Computed values

Al2 Ga1 P1 Sb2 in Imm2 by DFT-LDA → m<sub>e</sub>* 0.17 m₀
Ir1 Ta1 in Pmma, point defect Au<sub>Ir</sub> (site 1 of 2), 1 in 12 by r²SCAN-L (remark: doubtful: it includes the strain energy of another functional's geometry) → ΔE<sub>sub</sub> 1.43 eV
Ga1 O1 Sc3 in Pm-3m, point defect Ga<sub>Sc</sub> (q = 0), 40-atom cell by DFT-LDA → density of states within about 0.4 eV of the Fermi energy 0.623 states/eV per atom
Fe3 Sb2 Ti2 in R3m by r2SCAN meta-GGA → atomic volume 14.7 Å³/atom
Cs2AuH5 in I4mm, (100) surface, 9.3 Å film by r2SCAN meta-GGA → ionisation energy 3.20 eV
Al1 Ga2 In4 P7 in R3m, point defect Cd<sub>In</sub> (site 3 of 4), 1 in 12 by HSE06 hybrid DFT → ΔE<sub>sub</sub> 1.34 eV
Ag2 Cl3 Rb1, (010) surface slab, about 8 Å thick (on the ordered crystal's own axes), with Na for the outermost Ag by HSE06 hybrid DFT → calculated energy gap 4.41 eV
B1 Co1 Ni2 (110) surface in Cmcm, 5.2 Å film by r2SCAN meta-GGA (remark: doubtful: it includes the strain energy of another functional's geometry) → γ<sub>surf</sub> 2.55 J/m²
In3 S2 Se2 (001) surface in C2/m, 13.3 Å film by DFT (PBEsol) → γ<sub>surf</sub> 0.25 J/m²
Al4 Ga1 Sb3 Se3 in Pmm2 by MS0 (remark: doubtful: it includes the strain energy of another functional's geometry) → formation energy -0.52 eV per atom
C4 Si2 Ta1 Ti5 in P-3m1, point defect V<sub>Si</sub> (q = 0), 48-atom cell, from the pure elements by PET-MAD-S 1.6 (machine-learned potential) → formation enthalpy 1.98 eV
Ba5 Sr4 in I4/mmm, point defect Sr<sub>i</sub> (q = 0), 27-atom cell, Ba-rich by DFT (PBEsol) → formation enthalpy 1.94 eV